We ran WC on CsCl-type YMg (initially CsCl-type) and found that its N(E) within ~0.4 eV of E$_F$ is 1.052 states/eV per atom.